{"compound": "amorphous InGaZnO4 (cooled at 3 K/ps)", "system": "Ga atom (bonded to 4 O at 1.82 to 1.93 Å), defect-free, quenched sample 4", "method": "HSE06 on r2SCAN geometries", "remark": "such values missed their lab check; a learned potential made the glass; the sign means little, as η is near 1", "quadrupole coupling C_Q of ⁷¹Ga [MHz]": 11.7}